Simulation summary

| formula | system | functional | remark | shortest bond from adsorbate C to surface Ti [Å] | shortest bond from adsorbate O to surface Ti [Å] | largest change in C-O bond length on adsorption [Å] | largest change in C-C bond length on adsorption [Å] | largest change in O-H bond length on adsorption [Å] |
|---|---|---|---|---|---|---|---|---|
| 1,1,1,5,5,5-hexafluoro-4-hydroxypent-3-en-2-one on clean Ti(0001) | coverage 0.84 per nm², intact | r2SCAN+rVV10 | the slab's magnetism is unchecked; the slab's magnetism is probably much exaggerated; at best metastable, as a reacted form is lower in r2SCAN+rVV10 | 2.28 | 2.06 | 0.214 | 0.150 | -0.033 |